{"compound": "HfZr12Al3", "space_group": "No. 123", "method": "r2SCAN", "ε_2^inter(3 eV)": 15, "ε_2^inter(5 eV)": 7.1}
{"compound": "barium selenite", "space_group": "No. 161", "method": "HSE06", "calculated smallest valence-to-conduction band separation at the same k-point [eV]": 4.87, "calculated band gap including spin-orbit coupling [eV]": 4.81}
{"compound": "(HCl)(Cl2)", "space_group": "No. 2", "method": "HSE06", "calculated smallest valence-to-conduction band separation at the same k-point [eV]": 4.13, "calculated band gap including spin-orbit coupling [eV]": 4.02}
{"compound": "Hf6CO", "space_group": "C2/m", "method": "r2SCAN", "G-modulus [GPa]": 56.6, "Young's modulus E [GPa]": 151, "Poisson's ratio (μ)": 0.33, "ρ_calc [g cm⁻³]": 12.9, "bulk modulus (K) [GPa]": 152, "Ranganathan–Ostoja-Starzewski anisotropy index": 2.8}
{"compound": "FrNaFe2Cl8", "space_group": "No. 12", "method": "r²SCAN+U+rVV10", "magnitude of the Fe spin magnetic moment with spin-orbit coupling [μ_B]": 3.90, "magnitude of the Cl spin magnetic moment with spin-orbit coupling [μ_B]": 0.14}
{"compound": "Ca2CdSbP", "space_group": "Cmc21", "method": "r²SCAN+rVV10", "electron effective mass m_e* along the a direction [m₀]": 0.17, "electron effective mass along c [m₀]": 1.1, "m_e*[010] [m₀]": 1.5}
{"compound": "Cr4SnSe8", "space_group": "No. 166", "method": "r2SCAN", "magnetic moment per atom [μ_B/atom]": 0.00}
{"compound": "ZrVAg", "space_group": "No. 129", "method": "r2SCAN", "average Bader charge of Zr [e]": 0.78, "average Bader charge of V [e]": -0.28, "average Bader charge of Ag [e]": -0.50}